tetragonal LiAgCrO4 (I-4) was studied in MACE-MPA-0 (machine-learned potential) (remark: without LO-TO splitting), where its highest zone-center phonon frequency equals 827 cm⁻¹.
KAgCrO4 (I-4) was studied in PET-MAD-S 1.6 (machine-learned potential) (remark: doubtful: it relaxed to a cell whose proportions differ from the given one's by over 8%; without LO-TO splitting), where its highest zone-center phonon frequency equals 884 cm⁻¹.
Within PBEsol, MgNbRuAl (F-43m) (remark: without LO-TO splitting) is found to have a highest zone-center phonon frequency of 367 cm⁻¹.
monoclinic ordered Sr0.2Ca0.8O (C2/m) was studied in rigid-ion Morse (force field) (remark: without LO-TO splitting), where its highest zone-center phonon frequency equals 531 cm⁻¹.
Within r²SCAN+D3(BJ), triclinic C30H36Br2N2O4 (P-1) (at a pressure of 1.5 GPa) (remark: without LO-TO splitting) is found to have a highest zone-center phonon frequency of 3222 cm⁻¹.
hexagonal ScCo3B2 (P6/mmm) was studied in r2SCAN (remark: without LO-TO splitting), where its highest zone-center phonon frequency equals 677 cm⁻¹.
trigonal Zn3Hg5Se4Te4 (P3m1) (50% unlike-species pairs, Cm ordering) was studied in PBEsol (remark: without LO-TO splitting), where its highest zone-center phonon frequency equals 206 cm⁻¹.
rhombohedral ordered AlP0.5As0.5 (R3m) was studied in PET-OMAD-S (machine-learned potential) (remark: without LO-TO splitting), where its highest zone-center phonon frequency equals 413 cm⁻¹.
Within EAM (force field), tetragonal Pt2AuAl (P4/mmm) (remark: doubtful: it relaxed to a cell whose proportions differ from the given one's by over 8%; without LO-TO splitting) is found to have a highest zone-center phonon frequency of 281 cm⁻¹.
rhombohedral ErAlB2O6 (R-3) was studied in SevenNet-0 (machine-learned potential) (remark: without LO-TO splitting), where its highest zone-center phonon frequency equals 1210 cm⁻¹.
trigonal Al3B5N5As3 (P3m1) was studied in PET-OMAD-S (machine-learned potential) (remark: without LO-TO splitting), where its highest zone-center phonon frequency equals 1064 cm⁻¹.
hexagonal BaZn2Si (P63/mmc) was studied in PBEsol (remark: without LO-TO splitting), where its highest zone-center phonon frequency equals 246 cm⁻¹.
orthorhombic CoPdNi (Imm2) was studied in EAM (force field) (remark: without LO-TO splitting), where its highest zone-center phonon frequency equals 245 cm⁻¹.
B2 RuGa (Pm-3m) (-1.5% isotropic strain within the (001) plane) was studied in optB88-vdW (remark: without LO-TO splitting), where its highest zone-center phonon frequency equals 219 cm⁻¹.
KTlHg2Sb2 (P-3m1) was studied in vdW-DF2 (remark: without LO-TO splitting), where its highest zone-center phonon frequency equals 101 cm⁻¹.
orthorhombic SnGe2STe2 (Imm2) was studied in PET-MAD-S 1.6 (machine-learned potential) (remark: without LO-TO splitting), where its highest zone-center phonon frequency equals 217 cm⁻¹.
Within PET-OMat-S (machine-learned potential), ScAgTiSe4 (Imma) (remark: without LO-TO splitting) is found to have a highest zone-center phonon frequency of 278 cm⁻¹.
Within PET-OMat-S+D3(BJ) (machine-learned potential), monoclinic YAlCl6 (C2) (remark: without LO-TO splitting) is found to have a highest zone-center phonon frequency of 361 cm⁻¹.
rhombohedral HgCdSTe (R3m) ((0001) biaxial strain, ε∥ = +2%, ε⊥ = 0) was studied in SG4 (remark: without LO-TO splitting), where its highest zone-center phonon frequency equals 247 cm⁻¹.
tetragonal WPtNi2Ge2 (P4mm) was studied in PET-OMat-S (machine-learned potential) (remark: without LO-TO splitting), where its highest zone-center phonon frequency equals 279 cm⁻¹.
tetragonal Ni5PbGe (P4/mmm) was studied in r2SCAN (remark: without LO-TO splitting), where its highest zone-center phonon frequency equals 297 cm⁻¹.
Within PET-OMat-S (machine-learned potential), MnCu4Hg5 (P4/mmm) (remark: without LO-TO splitting) is found to have a highest zone-center phonon frequency of 161 cm⁻¹.
Within PET-OMat-S (machine-learned potential), UNiSn5 (P4/mmm) (remark: without LO-TO splitting) is found to have a highest zone-center phonon frequency of 151 cm⁻¹.
triclinic C22H24Te4 (P-1) was studied in r²SCAN+D3(BJ) (remark: without LO-TO splitting), where its highest zone-center phonon frequency equals 3198 cm⁻¹.